DFT results

## NH-terminated TiN(111) (1 ML of NH on the sites of the next N layer), Ti atom (in C6H18N3Ti; bonded to 3 N, and to 3 N of the surface) of the adsorbed product of the step N-Ti(NEtMe)3* + NH3 → N-Ti(NH2)(NEtMe)2* + HNEtMe (earlier: Ti(NEtMe)4 binds at N-H and loses NEtMe as HNEtMe), coverage 1.08 per nm²
RPBE ΔSCF on r2SCAN+rVV10 geometries results
remark: its lab check passed, but had no case like this; an idealized termination; the product may have lower forms; less sure for a transition metal in a compound
core-level Ti 2p3/2 binding-energy shift (relative to the substrate's own line): 0.91 eV

## bare C54-phase TiSi2(001), surface Ti atom (bonded to H and 8 Si, and to C and Al of the adsorbate; level with the adsorbate-free surface's top heavy atom) beside reacted AlHMe2 (split into C2H6Al (on Si and Ti) and H (on Si and Ti)), coverage 0.64 per nm²
r2SCAN ΔSCF on r2SCAN+rVV10 geometries results
remark: its lab check passed, but had no case like this; the thin slab distorts; the surface is metastable, as it has a lower form; other products may be lower
core-level Ti 2p3/2 binding-energy shift (relative to the substrate's own line): 0.60 eV
initial-state part of the Ti 2p3/2 shift (relative to the substrate's own line): 1.03 eV
final-state (screening) part of the Ti 2p3/2 shift (relative to the substrate's own line): -0.43 eV

## hydroxylated anatase TiO2 (001) facet with 4.7 singly coordinated OH groups per nm², surface Ti atom (bonded to 6 O; 1.4 Å below the adsorbate-free surface's top heavy atom) beside the adsorbed product of the step O-H* + Ti(OEt)4 → O-Ti(OEt)3* + EtOH, coverage 0.78 per nm²
PBEsol ΔSCF on r2SCAN+rVV10 geometries results
remark: its lab check passed, but had no case like this; the real surface's full reconstruction is left out; the product may have lower forms; less sure for a transition metal in a compound
core-level Ti 2p3/2 binding-energy shift (relative to the substrate's own line): -0.35 eV